Simulation summary

formula  symmetry  case  functional  remark  result
Fe-Ru-Ni compound Fe2RuNi  R-3m  -  SevenNet-0 (machine-learned potential)  -  elastic stiffness constant C44 12.95 GPa; Poisson's ratio from the Hill-averaged bulk and shear moduli 0.389
Sn4CdS5 (tin cadmium sulfide)  I-4m2  -  SevenNet-0 (machine-learned potential)  -  average volume per atom 32.3 Å^3/atom
Au-Cu-Sn compound AuCuSn2  P3m1  +2% [0001] uniaxial strain  PET-OMat-S (machine-learned potential)  -  total energy per atom referenced to zero strain 2.240 meV/atom; tension-positive uniaxial stress 1.563 GPa
Be2SbI  P3m1  -  PET-OMat-S+D3(BJ) (machine-learned potential)  -  bulk modulus B 30 GPa
sinoite (disilicon dinitride oxide)  -  (010) biaxial strain, ε = -1.5%  PET-OMat-S (machine-learned potential)  -  total energy per atom referenced to zero strain 5.662 meV/atom; mean in-plane stress (negative in compression) -4.915 GPa
CsCdFeF6 (cesium cadmium iron fluoride)  Imma  -  r2SCAN  -  net magnetic moment μ 0.00 Bohr magnetons per atom
Pb3NP  Pm-3m  -  PBEsol  without LO-TO splitting  highest phonon wavenumber at q = 0 (without LO–TO splitting) 105 1/cm
Cu2CdPbSe4  P4mm  -  rev-vdW-DF2  -  average DOS within approximately ±0.2 eV of the Fermi level 0.444 states/eV per atom
KAuBr2  P-3m1  on the lattice of KTlBr2  PBE  -  mean nearest-neighbor separation 3.260 angstrom; mean bond length between the Au site and its 6 nearest neighbours 3.129 angstrom
NaLiSn4As4 (sodium lithium tin arsenide)  P2/m  (001) biaxial strain, ε = -1.6%  r2SCAN  -  average DOS within approximately ±0.2 eV of the Fermi level 0.249 states/eV per atom; total energy per atom referenced to zero strain 4.984 meV/atom; mean in-plane stress (negative in compression) -2.076 GPa
InGa5As5Sb  P3m1  +2.4% biaxial strain in the (0001) plane  r2SCAN  -  average volume per atom 25.7 Å^3/atom
MoSSe  -  2D form, in-plane ε_xx = ε_yy = +3%  PBEsol  doubtful  electron affinity χ 4.23 eV
Mg2SSe  R-3m  (11-20) biaxial strain, ε = +2.4%  mBJ  -  directional harmonic mean hole mass ⟨1/m_h*⟩⁻¹ 0.507 m0
PbSbAsO6  P-31c  -2.4% biaxial strain in the (0001) plane  LDA  -  calculated E_g (direct) 2.535 eV
MgZnSSe  P3m1  P = 6 GPa  SevenNet-0 (machine-learned potential)  -  average volume per atom 21.4 Å^3/atom
LiGaS2  P-3m1  -  PBEsol  without LO-TO splitting  highest phonon wavenumber at q = 0 (without LO–TO splitting) 370 1/cm